{"compound": "Rh₂B", "space_group": "Pnma", "system": "neutral V_Rh center, 4c site (0.12, 0.25, 0.6), under Rh-rich conditions", "method": "DFT-r2SCAN", "formation energy E_f [eV]": 1.21}
{"compound": "Ruddlesden-Popper Ca₃Ti₂O₇", "system": "La_Ca center, position 4a, x/a = 0, y/b = 0.25, z/c = 0", "method": "DFT-HSE06", "remark": "further charges may be stable", "(+1/0) donor level above the valence band [eV]": 4.06, "(+1/0) donor level below the conduction band [eV]": 0.00}